r²SCAN + T-matrix predicts that an arsenic interstitial defect in β-gallium oxide (charge state +5) (remark: not checked against measurements; the defect's scattering is probably a little low; a charged defect's resonance can depend on the cell's size) has a f_res,min from the phonon scattering phase shifts, sharp or broad resonance of 2.4 THz.
HSE06 (partly with r²SCAN force constants) + T-matrix predicts that Hf on Al's site in zinc-blende AlAs [F-43m] (charge +1) (remark: not checked against measurements; the defect's scattering is probably a little low; a charged defect's resonance can depend on the cell's size) has a f_res,min from the phonon scattering phase shifts, sharp or broad resonance of 1.8 THz.
HSE06 (partly with r²SCAN force constants) + T-matrix gives Fe on C's site in 4H-SiC [P63mc] (4H polytype, quasi-cubic (k) C site, charge +1, 1 unpaired electron, Fe relaxed off the site, like an interstitial beside a vacancy) (remark: not checked against measurements; the defect's scattering is probably a little low; a charged defect's resonance can depend on the cell's size; leaves out scattering by the defect's spin or reorientation; from a small supercell, whose images affect the defect strongly) a f_res,min from the phonon scattering phase shifts, sharp or broad resonance of 4.0 THz.
r²SCAN + T-matrix predicts that Ce on Zn's site in wurtzite ZnO [P63mc] (charge +2) (remark: not checked against measurements; the defect's scattering is probably a little low; a charged defect's resonance can depend on the cell's size) has a f_res,min from the phonon scattering phase shifts, sharp or broad resonance of 1.5 THz.
PBEsol (partly with r²SCAN force constants) + T-matrix predicts that interstitial H in wurtzite AlN [P63mc] (charge +1) (remark: not checked against measurements; the defect's scattering is probably a little low; a charged defect's resonance can depend on the cell's size; rough, as an atom is too loosely held to be harmonic) has a f_res,min from the phonon scattering phase shifts, sharp or broad resonance of 1.7 THz.
HSE06 (partly with r²SCAN force constants) + T-matrix gives germanium vacancies in zincblende Ge0.5Si0.5 (ordered host, defect in charge state +2) (remark: not checked against measurements; from a small supercell, whose images affect the defect strongly; the real, disordered material conducts heat much less well; a lower structure may have been missed; this charge state may not be the stable one; rough, as an atom is too loosely held to be harmonic) a f_res,min from the phonon scattering phase shifts, sharp or broad resonance of 1.4 THz.
PBEsol (partly with r²SCAN force constants) + T-matrix gives a substitutional niobium impurity in cubic diamond (carbon) (charge state -1, 2 unpaired electrons) (remark: not checked against measurements; leaves out scattering by the defect's spin or reorientation; from a small supercell, whose images affect the defect strongly) a f_res,min from the phonon scattering phase shifts, sharp or broad resonance of 4.7 THz.
r²SCAN + T-matrix predicts that an aluminum substitutional on boron in zincblende boron nitride (charge-neutral) (remark: not checked against measurements) has a f_res,min from the phonon scattering phase shifts, sharp or broad resonance of 11 THz.